First-principles data

Q: What does HSE06 hybrid DFT give for TiCaF6 [R-3]?
A: The electronic permittivity is 2.02, the refractive index is 1.42, the birefringence is 0.004, the reflectance below the gap is 0.030 and the electronic polarisability is 8.03 Å³ per formula unit.

Task: estimate the r2SCAN + spin-orbit coupling result for holes in Ca4Te2SeS [P2/m].
Answer: highest power factor over relaxation time (with a coefficient of at least 100 microvolt per K, 600 K) 8.2 ×10¹⁰ W/(m K² s)

Q: What does r2SCAN+U+rVV10 give for VFr2Cl6 [I4/mmm]?
A: The rms displacement along one axis at 0 K (Fr) is 0.043 Å, the rms displacement along one axis at 0 K (V) is 0.049 Å and the rms displacement along one axis at 0 K (Cl) is 0.063 Å.

Q: What does r2SCAN+rVV10 give for Cs2MoSe4 [Pnma] (at 300 K)?
A: The frequency below which heat is carried (50%) is 19 cm-1 and the frequency below which heat is carried (90%) is 42 cm-1.

Q: What does r2SCAN meta-GGA give for PdFeZr2Sb2 [I-42d]?
A: The largest shear thickness coupling k2 is 2.4 %, the largest clamped film e31f is 0.91 C/m² and the largest harvesting figure is 3.1 GPa.

Task: estimate the r2SCAN+rVV10 result for Lu2CCl2 [R-3m] (600 K).
Answer: lattice thermal conductivity 4.4 W/(m K), isotopically pure lattice thermal conductivity 4.4 W/(m K), lattice thermal conductivity in 100 nm grains 3.3 W/(m K), lattice thermal diffusivity 2.2 mm²/s, isochoric heat capacity 2.00 MJ/(m³ K) and heat capacity weighted anharmonic linewidth percent of frequency 3.2

Task: estimate the r2SCAN + spin-orbit coupling result for holes in Sn2SeS3 [Pm] (remark: The undoped crystal's own electrons and holes change the coefficient by 10 μV/K or more up to 10¹⁸ per cm³ at 900 K, and the second set's often at heavier doping and lower temperature too. Those values hang on the gap, and on giving electrons and holes the same relaxation time. r2SCAN usually makes a gap too narrow. HSE06 gives these bands a gap of 1.75 eV).
Answer: Seebeck coefficient at 900 K (doping 1e+18 per cm³) 718 μV/K, Seebeck coefficient at 900 K (doping 1e+19 per cm³) 550 μV/K, Seebeck coefficient at 900 K (doping 1e+20 per cm³) 355 μV/K and Seebeck coefficient at 900 K (doping 1e+21 per cm³) 184 μV/K

Q: What does HSE06 + spin-orbit coupling give for electrons in CdZn2S3 [Cc]?
A: The Seebeck coefficient at 300 K (doping 1e+18 per cm³) is -284 μV/K, the Seebeck coefficient at 300 K (doping 1e+19 per cm³) is -114 μV/K and the Seebeck coefficient at 300 K (doping 1e+20 per cm³) is -30 μV/K.

Q: What does r2SCAN meta-GGA give for Be2GeSiAs4 [I-4] (600 K)?
A: The lattice thermal conductivity (a) is 26 W/(m K), the lattice thermal conductivity (b) is 26 W/(m K) and the lattice thermal conductivity (c) is 25 W/(m K).

Task: estimate the r2SCAN meta-GGA result for BeZnGe2N4 [I-4] (600 K).
Answer: lattice thermal conductivity within one 100 nm grain (a) 11 W/(m K), lattice thermal conductivity within one 100 nm grain (b) 11 W/(m K) and lattice thermal conductivity within one 100 nm grain (c) 12 W/(m K)

Measurements on Nb2O5 (B, C2/c) find a refractive index of 2.64 (at 632.8 nm).
Task: estimate the r2SCAN meta-GGA result for Nb2O5 [P2_12_12_1].
Answer: electronic permittivity 4.55, ionic permittivity 20.7, refractive index 2.13, birefringence 0.131, reflectance below the gap 0.131 and electronic polarisability 13.2 Å³ per formula unit

Task: estimate the r2SCAN meta-GGA result for K2BeO2 [P21/c].
Answer: highest phonon frequency 1184 cm-1, mean phonon frequency 344 cm-1, Debye temperature of the mean phonon frequency 660 K, widest phonon gap 160 cm-1, zero point energy 64.0 meV/atom and isochoric specific heat at 298 K 0.810 J/(g K)

Task: estimate the HSE06 + spin-orbit coupling result for hole carriers in Hf3Sr2O8 [C2/m].
Answer: Seebeck coefficient at 600 K (doping 1e+18 per cm³) 778 μV/K, Seebeck coefficient at 600 K (doping 1e+19 per cm³) 580 μV/K, Seebeck coefficient at 600 K (doping 1e+20 per cm³) 382 μV/K and Seebeck coefficient at 600 K (doping 1e+21 per cm³) 190 μV/K

Task: estimate the r2SCAN+rVV10 result for SrSb2O4 [C2/m] (600 K).
Answer: median free path (heat carriers) 9.5 nm, median speed (heat carriers) 2.2 km/s and median lifetime (heat carriers) 3.8 ps

Q: What does r2SCAN meta-GGA give for AlInMgS4 [I-4]?
A: The energy of formation is -1.21 eV/atom.

Q: What does r2SCAN meta-GGA give for Mg3SeO6 [R-3] (at 600 K)?
A: The frequency below which heat is carried in 100 nm grains (50%) is 113 cm-1 and the frequency below which heat is carried in 100 nm grains (90%) is 225 cm-1.

Task: estimate the r2SCAN meta-GGA result for ZnNa2B6O11 [C2/c].
Answer: mean phonon frequency (Na) 168 cm-1, mean phonon frequency (Zn) 174 cm-1, mean phonon frequency (B) 906 cm-1 and mean phonon frequency (O) 564 cm-1

Task: estimate the r2SCAN meta-GGA result for CdMg2S3 [Fdd2].
Answer: Frohlich mass (hole) 1.6 m_e and Frohlich mass (electron) 0.26 m_e

Q: What does HSE06 + spin-orbit coupling give for hole carriers in Au2BaGeSeS3 [P1]?
A: The highest power factor over relaxation time (300 K) is 3.4 ×10¹⁰ W/(m K² s), the highest power factor over relaxation time (600 K) is 9.0 ×10¹⁰ W/(m K² s) and the highest power factor over relaxation time (900 K) is 15 ×10¹⁰ W/(m K² s).

Q: What does r2SCAN meta-GGA give for CuHo2B4O10 [P2_1/c]?
A: The highest phonon frequency is 1287 cm-1, the highest longitudinal phonon frequency at gamma is 1272 cm-1, the mean phonon frequency is 549 cm-1, the Debye temperature of the mean phonon frequency is 1053 K, the widest phonon gap is 0 cm-1 and the zero point energy is 102.0 meV/atom.

Task: estimate the r2SCAN + spin-orbit coupling result for holes in BaSrZr2O6 [Cmmm].
Answer: highest power factor over relaxation time (300 K) 23 ×10¹⁰ W/(m K² s), highest power factor over relaxation time (600 K) 52 ×10¹⁰ W/(m K² s) and highest power factor over relaxation time (900 K) 71 ×10¹⁰ W/(m K² s)

Q: What does r2SCAN+rVV10 give for Ga3AsTeSe2 [Cm] (300 K)?
A: The cubic forces at classical thermal displacements percent of harmonic is 17, the four phonon percent of heat carrying phonons scattering is 17 and the tunnelling percent of conductivity is 1.

Task: estimate the r2SCAN meta-GGA result for PdScY [Pnma].
Answer: plasma energy 2.2 eV, root mean square Fermi speed 0.21 ×10⁶ m/s, states of both spins at Fermi level 0.99 per eV per atom, electron phonon coupling lambda 0.46, transport electron phonon coupling 0.46 and phonon energy below which half of the transport coupling lies 11 meV

Task: estimate the r2SCAN meta-GGA result for Ga4SiO8 [C2/m] (600 K).
Answer: frequency below which heat is carried in 100 nm grains (50%) 110 cm-1 and frequency below which heat is carried in 100 nm grains (90%) 285 cm-1

Task: estimate the r2SCAN meta-GGA result for chalcopyrite AlGaAs2 (remark: signs depend on the cell's orientation).
Answer: ions' part of the Pockels coefficient (r63) 0.67 pm/V and ions' part of the Pockels coefficient (r41) 0.69 pm/V

Task: estimate the r2SCAN meta-GGA result for MnCu2GeSe4 [Pmn2_1] (300 K).
Answer: lattice thermal conductivity (a) 3.9 W/(m K), lattice thermal conductivity (b) 3.2 W/(m K) and lattice thermal conductivity (c) 4.0 W/(m K)

Task: estimate the HSE06 + spin-orbit coupling result for holes in HgCd2Se3 [Cc].
Answer: highest power factor over relaxation time (300 K) 6.3 ×10¹⁰ W/(m K² s), highest power factor over relaxation time (600 K) 22 ×10¹⁰ W/(m K² s) and highest power factor over relaxation time (900 K) 42 ×10¹⁰ W/(m K² s)

Q: What does r2SCAN meta-GGA give for PtPdF6 [R-3] (300 K)?
A: The frequency below which heat is carried in 100 nm grains (50%) is 62 cm-1 and the frequency below which heat is carried in 100 nm grains (90%) is 114 cm-1.

Task: estimate the r2SCAN meta-GGA result for NaHSeO4 [P2_1/c].
Answer: percent change of axes for 1 percent of volume (a) 0.30, percent change of axes for 1 percent of volume (b) 0.35 and percent change of axes for 1 percent of volume (c) 0.37

Task: estimate the PBEsol + spin-orbit coupling result for Au2PdMg [P4/mmm].
Answer: superconducting temperature at other mu star (0.10) 0.00 K and superconducting temperature at other mu star (0.16) 0.00 K

Q: What does r2SCAN meta-GGA give for Ca5As4P4 [C2/m] (remark: without LO-TO splitting)?
A: The top optical phonon is 461 cm-1.

Q: What does r2SCAN meta-GGA give for KYB4H16 [Cmcm] (remark: has imaginary modes; without LO-TO splitting)?
A: The top optical phonon is 2585 cm-1.